Simulation summary

* CaCu₂Sn₂ in C2/m: DFT-r2SCAN shortest Sn–X distance (X any atom) 2.595 Å